1. cubic sodium molybdate, (001)-plane biaxial strain: -1%: BLYP elastic strain energy 0.958 meV atom⁻¹, mean in-plane stress (negative in compression) -1.089 GPa
2. Co3GeNiSi3 (R3, No. 146): DFT-PBE E_f -0.5 eV/atom
3. Mo2S4Se2W (Cm, No. 8), [010] axis strained uniaxially by +1.5%: GFN1-xTB (tight binding) (remark: doubtful) effective mass of electrons 0.90 m₀
4. Ge3Si2Sn (Imm2, No. 44): DFT-PBEsol polycrystalline shear modulus in the Voigt-Reuss-Hill approximation 47.17 GPa, VRH-averaged elastic modulus E 115.6 GPa, VRH Poisson's ratio 0.225, Vickers hardness HV from an empirical formula 7.122 GPa, polycrystalline longitudinal sound velocity 5.350 km s⁻¹
5. NbO8V2W (Cmm2, No. 35), ε_biax = +2.4% in the (100) plane, all other strains zero: DFT-PBEsol theoretical Eg 0.0 eV
6. Br4CdPb, sheet, +1% in-plane biaxial strain: DFT-PBEsol ionization potential (IP) 6.7 eV
7. Mn2STe (P-6m2), +3.6% shear strain between [11-20] and [0001]: r²SCAN+rVV10 total magnetic moment per atom 0.0 μB/atom
8. O4TiV (Pmc21, No. 26): HSE03 total magnetic moment per atom 0.2 μB/atom
9. AlGa3In2N6 (P31m, No. 157): DFT-r2SCAN average volume per atom 12 Å3/atom
10. silver antimony sulfide (AgSbS2) (Pmmm, No. 47), (001)-plane biaxial strain: +0.8%: DFT-PBE electronic DOS in a window of about ±0.2 eV centered on the Fermi energy 0.535 states/eV per atom, average electron speed at the Fermi level 5.288 10⁵ m/s
11. HfS6TiZr (P3m1, No. 156): MACE-MPA-0 (machine-learned potential) frequency of the lowest Γ-point optical mode (negative values denote imaginary frequencies) 35.53 cm-1
12. Ni2PdPt (Pmmm, No. 47): PET-OMat-S (machine-learned potential) average volume per atom 13 Å3/atom
13. Cd2HgS3 (I-4m2, No. 119), ε_biax = +2% in the (001) plane, all other strains zero: HSE06@PBE (remark: doubtful: the k-mesh, or the interpolation on it, may be too coarse) theoretical min. direct gap 1.244 eV
14. tin(IV) sulfide (SnS2), sheet: DFT-PBEsol ionization potential (IP) 6.7 eV
15. Cd2MgS5Zn2 (R3m, No. 160): MACE-MPA-0 (machine-learned potential) frequency of the lowest Γ-point optical mode (negative values denote imaginary frequencies) 29.49 cm-1
16. Al2PSb (R3m), +3.6% shear strain between [1-100] and [11-20]: DFT-r2SCAN orientationally averaged effective hole mass (harmonic average) 0.245 m₀, elastic strain energy 4.339 meV atom⁻¹, τ 1.560 GPa
17. w-boron nitride, ε_biax = -3% in the (10-10) plane, all other strains zero: non-SCC DFTB (tight binding) frequency of the lowest Γ-point optical mode (negative values denote imaginary frequencies) 480.4 cm-1
18. rock-salt barium sulphide (Fm-3m, No. 225): DFT-PBEsol static dielectric constant ε0 15 [expt.: static permittivity 11.3]
19. AsBGaSb (P3m1, No. 156): DFT (LDA) (remark: doubtful: the cell is unstable against strain in DFT) C11 135.2 GPa, C12 70.02 GPa, C13 44.42 GPa, C33 76.59 GPa, C44 -19.84 GPa
20. AlGa3Sb4 (Amm2, No. 38): DFT (LDA) average volume per atom 28 Å3/atom
21. CuAu-ordered Ga2SbAs (P-4m2): DFT-PBE average volume per atom 27 Å3/atom
22. Nb3C2 (P63/mmc): DFT-r2SCAN electronic DOS in a window of about ±0.2 eV centered on the Fermi energy 0.609 states/eV per atom
23. AlN3ScY (P3m1, No. 156), uniaxially strained by +2.4% along [1-100], zero transverse strain: DFT (LDA) (remark: without LO-TO splitting) highest optical phonon frequency at Γ 655 cm-1
24. Li8OS3 (Pm-3m, No. 221), (001)-plane biaxial strain: +1.5%: PBEsol+D3(BJ) theoretical Eg 2.9 eV